Computed values

[Boltzmann equation in PET-OMat, on a structure that the potential relaxed and DFT didn't] vanadium(II) fluoride [Pnma, #62], temperature: 300 (remark: without scattering by spins): mean lattice thermal conductivity at 300 K by the Boltzmann equation in a learned potential = 13.75 W/(m K), lattice thermal conductivity in its best direction at 300 K by the Boltzmann equation in a learned potential = 26.32 W/(m K), lattice thermal conductivity in its worst direction at 300 K by the Boltzmann equation in a learned potential = 7.38 W/(m K), ratio of the best direction's lattice thermal conductivity to the worst's at 300 K by the Boltzmann equation in a learned potential = 3.57, mean lattice thermal conductivity with one isotope of each element at 300 K by the Boltzmann equation in a learned potential = 13.77 W/(m K), lattice thermal conductivity along a at 300 K by the Boltzmann equation in a learned potential = 7.54 W/(m K)
[Boltzmann equation in PET-MAD, on a structure that the potential relaxed and DFT didn't] Al6 Cl1 F1 Na4 O24 Si6 Tl4 [P23, #195], temperature: 300: mean lattice thermal conductivity at 300 K by the Boltzmann equation in a learned potential = 0.98 W/(m K), lattice thermal conductivity in its best direction at 300 K by the Boltzmann equation in a learned potential = 0.98 W/(m K), lattice thermal conductivity in its worst direction at 300 K by the Boltzmann equation in a learned potential = 0.98 W/(m K), ratio of the best direction's lattice thermal conductivity to the worst's at 300 K by the Boltzmann equation in a learned potential = 1.00, mean lattice thermal conductivity with one isotope of each element at 300 K by the Boltzmann equation in a learned potential = 0.98 W/(m K), mean width of the phonons, as a share of their frequency, at 300 K by the Boltzmann equation in a learned potential = 6.92 %
[Boltzmann equation in PET-MAD, on a structure that the potential relaxed and DFT didn't] BaCdSnP2 [R-3m], temperature: 300: mean lattice thermal conductivity at 300 K by the Boltzmann equation in a learned potential = 3.78 W/(m K), mean lattice thermal conductivity with one isotope of each element at 300 K by the Boltzmann equation in a learned potential = 3.95 W/(m K), mean width of the phonons, as a share of their frequency, at 300 K by the Boltzmann equation in a learned potential = 1.28 %, share of the lattice thermal conductivity that is tunnelling between modes at 300 K by the Boltzmann equation in a learned potential = 3.50 %, share of the heat-carrying phonons' scattering that is by four-phonon collisions at 300 K by the Boltzmann equation in a learned potential = 15.1 %, free path beyond which half of the heat is carried at 300 K by the Boltzmann equation in a learned potential = 24.8 nm
[Boltzmann equation in PET-MAD, on a structure that the potential relaxed and DFT didn't] Al2 Bi3 Na1 Rb1 Sb5 [Pmn21, #31], temperature: 300: mean lattice thermal conductivity at 300 K by the Boltzmann equation in a learned potential = 0.61 W/(m K), lattice thermal conductivity in its best direction at 300 K by the Boltzmann equation in a learned potential = 1.17 W/(m K), lattice thermal conductivity in its worst direction at 300 K by the Boltzmann equation in a learned potential = 0.32 W/(m K), ratio of the best direction's lattice thermal conductivity to the worst's at 300 K by the Boltzmann equation in a learned potential = 3.60, mean lattice thermal conductivity with one isotope of each element at 300 K by the Boltzmann equation in a learned potential = 0.61 W/(m K), mean width of the phonons, as a share of their frequency, at 300 K by the Boltzmann equation in a learned potential = 3.93 %